{"compound": "Zr₂Co₂Cu", "space_group": "Immm, No. 71", "method": "DFT (PBEsol)", "remark": "without LO-TO splitting", "top zone-centre optical mode [cm^-1]": 270}